When a (170)-oriented surface of niobium rhodium boride (Nb₃Rh₂B₄) in Immm, orthorhombic is calculated with r²SCAN, the work function φ is 4.49 eV. When the (150) surface of Nb2AuN in Cmcm is calculated with r²SCAN, the work function φ is 3.83 eV. When a (112)-oriented surface of Th-Zr-Bi compound ThZrBi in P4/nmm, tetragonal is calculated with r2SCAN+rVV10, the work function φ is 3.36 eV. We ran r2SCAN+rVV10 on a (101̄7)-oriented surface of lanthanum thorium carbide (LaThC₂) in R3̄m, rhombohedral and found that its work function φ is 2.74 eV.